Calculations on Cd replacing Hf (Cd_{Hf}) in monoclinic HfO2 [P2_1/c] (charge -1, spin 1/2, about C1 symmetry, nucleus: O with 2 Hf at 2.08 to 2.13 Å, 1 O at 2.39 Å and 1 Cd at 2.46 Å, with the most spin) with r²SCAN on HSE06 geometries (remark: this charge is never the stable one; in a test radical the isotropic part was over 25% off the all-electron value) yield a Fermi contact hyperfine coupling a_iso of ¹⁷O of -80.1 MHz and an anisotropic ¹⁷O hyperfine coupling constant b (A∥ = a + 2b) of -98.7 MHz.
With PBEsol on HSE06 geometries, we obtain for an Y–Ga defect pair (Y_{Al}–Ga_{Al}) in corundum (Al2O3) (charge -1, spin 1/2, about C1 symmetry, nucleus: O with 2 Al at 1.70 to 1.78 Å and 1 Y at 2.03 Å, 2.39 Å from the atom with the most spin) (remark: this charge is never the stable one) a Fermi contact hyperfine coupling a_iso of ¹⁷O of -65.3 MHz, an anisotropic ¹⁷O hyperfine coupling constant b (A∥ = a + 2b) of -12.3 MHz, an oxygen-17 quadrupole coupling constant (QCC) of -2.33 MHz and a site spin magnetisation (Voronoi-cell integration) of 0.091 electrons.